Calculated properties

With GGA-PBEsol, we obtain for orthorhombic TaW (Cmmm, no. 65) (ε_[010] = -1.5%, uniaxial) a lowest Γ-point phonon frequency excluding acoustic modes (imaginary reported as negative) of 136.2 1/cm.